crystal & space group & experimental value & theory & remark & formation energy [eV per atom] \\
\hline
monoclinic Cs$_{4}$Bi$_{3}$Cl$_{3}$ & Cm, No. 8 & - & MACE-MPA-0 (machine-learned potential) & - & -1.13 \\
GeSc2Te3S & Imm2 & - & PW91 & doubtful: it includes the strain energy of another functional's geometry & -0.86 \\
orthorhombic Fe$_{3}$Co$_{2}$Ni & Cmmm, No. 65 & - & PBE & - & -0.01 \\
C2Si & P3m1 & - & WC & doubtful: it includes the strain energy of another functional's geometry & 0.25 \\
tetragonal PtCuAl$_{4}$ & I422, No. 97 & - & PET-OMat-S (machine-learned potential) & - & -0.43 \\
Hf3C2N & Immm & - & PBEsol & - & -1.41 \\
orthorhombic Ti$_{3}$VCN & Imm2, No. 44 & - & PBE & - & -0.93 \\
Be2Zn6S6TeSe & Pm & - & SevenNet-l3i5 (machine-learned potential) & - & -0.72 \\
Pt4TeSSe6 & Pm & - & rev-vdW-DF2 & doubtful: it includes the strain energy of another functional's geometry & -0.36 \\
tetragonal Sr$_{2}$HfZrS$_{6}$ & I4/m, No. 87 & - & LDA & - & -1.95 \\
trigonal K$_{2}$TiF$_{6}$ & P-3m1, No. 164 & - & PET-MAD-S 1.6 (machine-learned potential) & - & -3.57 \\
ScAlO3 perovskite & Pnma & - & MACE-MPA-0 (machine-learned potential) & - & -3.42 \\
trigonal TaNb$_{3}$Mo$_{2}$ & P-3m1, No. 164 & - & PBEsol & - & -0.08 \\
orthorhombic GeS & Pnma & formation enthalpy -69 kJ/mol (orthorhombic) & rev-vdW-DF2 & - & -0.37 \\
tetragonal ZnSb$_{2}$O$_{4}$ & P4$_{2}$/mbc, No. 135 & - & r2SCAN & - & -1.48 \\
trigonal CdNiS$_{2}$ & P3m1, No. 156 & - & PBE & - & -0.31 \\
monoclinic TiSiO$_{4}$ & P2$_{1}$, No. 4 & - & PBEsol & - & -2.93 \\
Cd2Sn2As3P & C2 & - & LDA & - & -0.08 \\
trigonal Bi$_{5}$SbSe$_{4}$Te$_{5}$ & P3m1, No. 156 & - & r2SCAN+rVV10 & doubtful: it includes the strain energy of another functional's geometry & -0.31 \\
TiIn & Imma & - & r2SCAN & doubtful: it includes the strain energy of another functional's geometry & -0.17 \\
MgHg2S2Se & P3m1 & - & PBEsol & - & -0.56 \\
rhombohedral InGaPSb & R3m, No. 160 & - & MACE-MPA-0 (machine-learned potential) & - & -0.10 \\
cubic Ta$_{12}$SnGeSi$_{2}$ & Fm-3, No. 202 & - & PET-OMAD-S (machine-learned potential) & - & -0.23 \\
cubic Ba$_{3}$SrSn$_{4}$O$_{12}$ & Im-3m, No. 229 & - & PBE & - & -2.04 \\